- ZnLa$_2$O$_4$ (0 0 1) [Cmce]: r2SCAN specific surface energy 0.99 J m-2
- BeCdSe$_2$ [I$\bar{4}$2d]: AMSET without the carriers' screening of phonons (r²SCAN's bands fitted to HSE06's, with spin-orbit coupling) relative contribution of polar optical phonons to hole scattering in the pure crystal at 600 K 97 %, AMSET peak σS² along the most favorable axis divided by σS² along the least favorable axis at equal p-type doping and 600 K 1.0, AMSET best-axis power factor S²σ at optimal hole doping at 600 K 9.4 μW/(cm K²), electrical conductivity σ computed with AMSET for 10¹⁹ cm⁻³ hole doping at 600 K 16 S/cm, μ$_h$ (p = 10¹⁹ cm⁻³, 600 K, AMSET) 10 cm² V⁻¹ s⁻¹